rev-vdW-DF2//r2SCAN+rVV10 predicts that the etch step (*N)2(*NH)Si(NH2) + HF(g) + H2O(g) → (*N)(*NH)SiF(NH2) + *NH + H2O(g) (HF breaking the Si-N back bond (to *N), with H2O as the proton's relay) on β-phase Si3N4(0001) with mixed surface termination, 6.0 NH2 plus 6.0 NH per nm² (cell area 1.50 nm²) (remark: not checked against measurements) has a joint adsorption energy of both molecules prior to reaction, with negative values for bound states of -1.36 eV, an energy of reaction between the separated reactants and the separated products of 0.77 eV, a lowest reaction energy found among the sites, separated reactants to separated products of -0.27 eV and a reaction energy from the separated reactants to the adsorbed products, before desorption of 0.24 eV. binary-encounter-Bethe (BEB) theory on G0W0 levels//ωB97X-D3(BJ) gives gaseous Zn(NH2)2 (name: diamidozinc) (remark: this method missed its lab check) a total electron ionization (EI) cross-section maximum of 8.55 Å². r2SCAN-D4/SMD//B3LYP-D4 gives the cleavage of the Ge–Si bond by aqueous NH2O⁻ in the GeH(SiH3)2-SiH3 cluster model of SiGe (1 M etchant, +3 explicit H2O, direct reaction, no adduct formed) (remark: this method missed its lab check; no saddle was found, so a constrained structure stands in for it; in ωB97M-V/SMD it lies below a neighboring minimum, so is no barrier from that side) a G_rel of the first TS (Ge-O forming, Ge-Si breaking) at 25 °C, referenced to the free reactants of 122.0 kJ/mol. LC-ωPBE-D3(BJ)/SMD//B3LYP-D4 predicts that H2SO5 oxidation of the Si–H bond of the Si model cluster SiH2(SiH3)–H in water (extra explicit H2O: 3, etchant: 1 M and preassociated, oxidation: single-step) (remark: this method missed its lab check; the change with temperature is unreliable; B3LYP-D4 and ωB97M-V disagree, so the saddle may be misplaced) has a log10 of the Eyring rate constant per bond (s⁻¹) at 80 °C and 1 M preassociated etchant of -12.2 and a log10 of the Eyring rate constant per bond (s⁻¹) at 130 °C and 1 M preassociated etchant of -9.9. DFT (PBEsol) gives migration of the Ga_Sc–Va_Sc pair in C-type Sc2O3 (path: the lowest for long-range travel, charge -3) (remark: not checked against measurements) a migration energy ΔE_m of 2.13 eV. HSE06 on r2SCAN geometries predicts that an O atom (bonded to 1 Ga and 2 Zn; 2.91 Å from the defect) at an O vacancy with one H 2.9 Å away (charge -1; as H on metal; the missing O was bonded to 4 Zn; the metals nearest to the vacant site are Zn at 1.1 Å, Zn at 1.6 Å, Zn at 2.2 Å, Zn at 3.2 Å and Zn at 3.3 Å) in amorphous oxide with a metal composition of In:Ga:Zn = 1:1:4 (remark: such values missed their lab check; a learned potential made the glass; metals trap two of the electrons, and in HSE06 such forms are almost never as stable as charge +1; includes a lasting rearrangement of the glass) has a nuclear quadrupole coupling constant C_Q of ¹⁷O of -4.97 MHz. PBEsol ΔSCF on r2SCAN+rVV10 geometries gives an N atom (bonded to N and O, and to Cu of the surface) of intact adsorbed N2O on clean Cu(100) (coverage 0.99 × 10¹⁴ cm⁻²) (remark: not checked against measurements; at best metastable, as a reacted form is lower) a core-level N 1s binding-energy shift (relative to N bonded to N and O in gaseous N2O, after adding the adsorbate-free surface's work function) of -7.75 eV. DFT (r2SCAN) predicts that WC in P-6m2 (WC-type phase, stretched in the [2-1-13] direction under uniaxial stress conditions) has a length of the most stretched W–C bond at 12.5% tensile strain of 2.433 Å.